First-principles data

We ran ωB97M-V/SMD//B3LYP-D4 with no outer waters on [Ce(NO₃)(H₂O)₈]³⁺ in aqueous solution (tricapped trigonal prismatic, singlet, ligand bound by 1 O; ligand, in any protonation state: nitrate) and found that its IAO partial charge of Ce is 1.53 e, its total IAO charge on coordinated NO₃ is -0.56 e, its mean IAO charge of the aqua ligands is 0.25 e and its max q_IAO(H) is 0.443 e.